First-principles data

| Formula | Space group | Case | Theory | Remark | Result | experiment |
|---|---|---|---|---|---|---|
| Mn$_2$PbCl$_6$ | P$\bar{3}$1m | -1% uniaxial strain along [0001] | DFT-LDA | - | highest spin moment of any atom 4.256 Bohr magnetons; MAE (positive for easy axis) -0.047 meV/atom; uniaxial magnetocrystalline anisotropy constant K$_u$ (positive for easy axis) -0.304 MJ/m³; m$_L$ (most magnetic element) 0.009 Bohr magnetons | - |
| PbFeC2O6 | R-3m | - | LDA+U | - | highest spin moment of any atom 3.609 Bohr magnetons | - |
| GaFeInF$_6$ | C2 | spins up-down-up-down | HSE06 hybrid DFT | - | highest spin moment of any atom 3.493 Bohr magnetons; energy difference E − E(ferromagnetic start) -0.309 meV per Fe atom | - |
| Na2SrMnP2O8 | P-3m1 | on the lattice of Na2BaMnP2O8 | r2SCAN meta-GGA | - | highest spin moment of any atom 4.581 Bohr magnetons | - |
| hexagonal U$_3$O$_8$ | - | started as Amm2 | HSE06 hybrid DFT | - | highest spin moment of any atom 0.590 Bohr magnetons | - |
| MnCd$_3$S$_2$Se$_2$ | R$\bar{3}$m | - | HSE06 hybrid DFT | - | highest spin moment of any atom 4.476 Bohr magnetons | - |
| NbCr$_3$Ag$_2$S$_8$ | R$\bar{3}$m | spins up-up-down | HSE06 hybrid DFT | - | highest spin moment of any atom 2.974 Bohr magnetons; total energy with respect to the solution started from parallel spins 36.45 meV per Cr atom | - |
| Co2PtNi | Amm2 | -3% biaxial strain in the (100) plane | SOGGA | - | highest spin moment of any atom 1.740 Bohr magnetons | - |
| Mg6MnO8 | Fm-3m | - | B3LYP | - | highest spin moment of any atom 2.907 Bohr magnetons | - |
| AlMnLa$_3$S$_7$ | P6$_3$ | spins ferromagnetic | PBEsol+SOC | - | highest spin moment of any atom 4.189 Bohr magnetons; maximum absolute local orbital moment 0.006 Bohr magnetons | - |
| AlCr$_2$YO$_6$ | R3 | R3 order with 12% unlike pairs | r2SCAN meta-GGA | not the ground state | highest spin moment of any atom 2.604 Bohr magnetons; energy measured from that of the R3 ordering with an unlike-pair fraction of 100% -2.861 meV/atom | - |
| RhLiRbF$_6$ | P312 | - | HSE06 hybrid DFT | - | highest spin moment of any atom 0.747 Bohr magnetons | - |
| VTiCdO$_4$ | Cm | - | HSE06 hybrid DFT | - | highest spin moment of any atom 2.349 Bohr magnetons | - |
| VCsCl$_3$ | P6$_3$/mmc | +0.5% biaxial strain in the (0001) plane | M06-SX | doubtful: the run may have ended in a false, metastable or unconverged electronic or spin state | highest spin moment of any atom 2.282 Bohr magnetons | unstrained VCsCl3 (CsNiCl3 type, P63/mmc): ordered moment = 1.9 μB (single crystal, for V, extrapolated to 0 K) |
| Mg2Pt9Ir | P4/mmm | - | r2SCAN meta-GGA | doubtful | highest spin moment of any atom 0.899 Bohr magnetons | - |
| PdCo$_2$CrN | P4/mmm | - | M06-SX | - | highest spin moment of any atom 3.014 Bohr magnetons | - |
| NdPd2Sn2 | I4/mmm | -1% uniaxial strain along [100] | HLE17 | - | highest spin moment of any atom 3.486 Bohr magnetons | - |
| Pd$_2$PuSi$_2$ | I4/mmm | +1.6% biaxial strain in the (110) plane | DFT (PBEsol) | doubtful: the result may have an error that comes from the set-up or the analysis | highest spin moment of any atom 4.839 Bohr magnetons | - |
| MoCuO$_4$-III | P$\bar{1}$ | - | HSE06 hybrid DFT | - | highest spin moment of any atom 0.754 Bohr magnetons | - |
| CuGdF$_6$ | R$\bar{3}$m | on the lattice of LaCuF6 | MS-PBEl | - | highest spin moment of any atom 6.824 Bohr magnetons | - |
| MnMg$_7$O$_8$ | P4/mmm | - | LDA+U | - | highest spin moment of any atom 4.123 Bohr magnetons | - |
| OsCl4 | Cmmm | +2% biaxial strain in the (001) plane | PBE0 | - | highest spin moment of any atom 1.474 Bohr magnetons | - |
| CoO | P6$_3$mc | - | DFT (PBEsol) | not the ground state | highest spin moment of any atom 1.033 Bohr magnetons | CoO (Fm-3m): ordered moment = 3.8 μB (for Co, bulk) |
| MnBAsO | Pmc21 | at 3 GPa | r2SCAN meta-GGA | - | highest spin moment of any atom 3.738 Bohr magnetons | - |
| CuLaF$_6$ | R$\bar{3}$m | - | LDA+U | - | highest spin moment of any atom 1.148 Bohr magnetons | - |
| Ni$_2$CuIO$_6$ | R3 | - | HSE06 hybrid DFT | doubtful: the cells may be in different spin or electronic states, so their differences needn't come from the stated change | highest spin moment of any atom 1.694 Bohr magnetons | - |
| Co$_2$Au$_2$TeO$_6$ | C2/m | +4.5% biaxial strain in the (010) plane, other dimensions held | HSE06 hybrid DFT | - | highest spin moment of any atom 2.728 Bohr magnetons | - |
| MoCrBaO$_6$ | Cm | - | HSE06 hybrid DFT | - | highest spin moment of any atom 1.834 Bohr magnetons | - |
| α-O | C2/m | +2% uniaxial strain along [010] | rVV10 | - | highest spin moment of any atom 0.645 Bohr magnetons; strain energy 0.115 meV/atom; uniaxial tensile stress (negative in compression) 0.100 GPa | - |
| KIrF6 | R-3m | - | mBJ | - | highest spin moment of any atom 1.518 Bohr magnetons; median optical excitation energy 8.182 eV | - |
| FeSnAl | I4mm | - | HSE03 | - | highest spin moment of any atom 1.789 Bohr magnetons | - |
| C$_6$H$_{15}$Cl$_3$CuN$_2$O | Pna2$_1$ | at 1 GPa | DFT-LDA | doubtful: the run may have ended in a false, metastable or unconverged electronic or spin state | highest spin moment of any atom 0.000 Bohr magnetons | - |